{"compound": "CdSiAsP", "space_group": "I2₁2₁2₁, #24", "method": "HSE12", "computed largest energy gap near the Fermi level [eV]": 2.081, "computed E_LUMO − E_HOMO [eV]": 2.081}
{"compound": "Sb₂Se₂Te", "space_group": "R3̄m, #166", "system": "vanadium dopant on a Sb site, 1 in 14", "method": "BEEF-vdW", "computed largest energy gap near the Fermi level [eV]": 0.436, "computed E_LUMO − E_HOMO [eV]": 0.000}
{"compound": "NbWS₃Te", "space_group": "Pmm2, #25", "method": "optB86b-vdW", "density of electronic states g(E) within roughly 0.4 eV on either side of the Fermi level [states/eV per atom]": 0.470}
{"compound": "orthorhombic RuB₂ (100)", "system": "5.7 Å film", "method": "DFT (PBEsol)", "density of electronic states g(E) within roughly 0.2 eV on either side of the Fermi level [states/eV per atom]": 0.364}
{"compound": "Sr₄TeSeH₄", "space_group": "P2/m, #10", "method": "HSE06 hybrid DFT", "computed bandgap energy [eV]": 2.70}
{"compound": "Ta2W2Mo", "space_group": "R-3m", "system": "(11-20) surface, 9.0 Å film", "method": "HSE06 hybrid DFT", "density of electronic states g(E) within roughly 0.2 eV on either side of the Fermi level [states/eV per atom]": 0.540}
{"compound": "hafnium zirconium nitride (HfZrN₂)", "space_group": "Pmmn, #59", "system": "W_Hf center, 1 in 8", "method": "r2SCAN meta-GGA", "unit-cell parameter a [Å]": 3.145, "unit cell dimension b [Å]": 5.469, "length of lattice vector c [Å]": 5.448, "doped-site bond distance d_avg, averaged over the 6 nearest neighbours [Å]": 2.206, "change in cell volume per atom [%]": -1.058}
{"compound": "Mn₂Pd₆Ag intermetallic", "space_group": "C2/m, #12", "system": "(100) slab, 4.1 Å film", "method": "r2SCAN meta-GGA", "remark": "not the ground state", "E_vac − EF [eV]": 4.32}
{"compound": "corundum-type V₂O₃", "system": "In_V center, 1 in 16", "method": "HSE06 hybrid DFT", "density of electronic states g(E) within roughly 0.4 eV on either side of the Fermi level [states/eV per atom]": 0.003, "total spin magnetic moment of the cell [Bohr magnetons]": 30, "highest spin moment of any atom [Bohr magnetons]": 1.694}
{"compound": "gupeiite (Fe₃Si)", "system": "Mn_Fe center (next to 4 Fe and 4 Si), 8.33% Mn", "method": "vdW-DF2", "density of electronic states g(E) within roughly 0.4 eV on either side of the Fermi level [states/eV per atom]": 0.925, "degree of spin polarisation around EF [%]": 36.92, "total spin magnetic moment of the cell [Bohr magnetons]": 14.77, "highest spin moment of any atom [Bohr magnetons]": 2.286}
{"compound": "Sr₂AlSbO₆", "space_group": "Fm3̄m, #225", "method": "DFT (PBEsol)", "unit-cell parameter a [Å]": 7.775}
{"compound": "yttrium silver selenide (Y₂AgSe)", "space_group": "Cmcm, #63", "system": "(001) slab, 4.1 Å film", "method": "BLYP", "computed bandgap energy [eV]": 0.00}
{"compound": "Hf₅Ir₃ intermetallic", "space_group": "P6₃/mcm, #193", "system": "Au_Ir center, 16.7% Au", "method": "r2SCAN meta-GGA", "density of electronic states g(E) within roughly 0.4 eV on either side of the Fermi level [states/eV per atom]": 0.811}
{"compound": "Mg₂ZrRh intermetallic", "space_group": "I4/mmm, #139", "system": "(100) slab, 6.4 Å film", "method": "HSE06 hybrid DFT", "E_vac − EF [eV]": 3.70}
{"compound": "cobalt rhodium fluoride (CoRhF₆)", "space_group": "R3̄, #148", "system": "(112̄0) slab, 9.9 Å film", "method": "r²SCAN+rVV10", "VBM depth below vacuum [eV]": 7.73}
{"compound": "lead bismuth sulfide (PbBi₂S₄)", "space_group": "R3̄m, #166", "system": "neutral V_Bi center, 28-atom cell, from the pure elements", "method": "r²SCAN+rVV10", "E_f [eV]": 4.08}